- Br-substituted m-WO<sub>3</sub>(001), initially bare, with 5.5 O per nm² removed and 2 Br added for each, 1.08 nm² cell: HSE06//r2SCAN+rVV10 (remark: a rebuilt layer, which a real surface needn't reach) modification-induced vacuum level shift, measured against the potential deep inside the slab 0.12 eV
- initially clean InP(110) after adsorption of 12.2 I atoms per nm², 1.47 nm² cell: HSE06//r2SCAN+rVV10 (remark: a lower structure may exist; a rebuilt layer, which a real surface needn't reach; r2SCAN+rVV10 missed its lab check on level shifts) modification-induced vacuum level shift, measured against the potential deep inside the slab 0.94 eV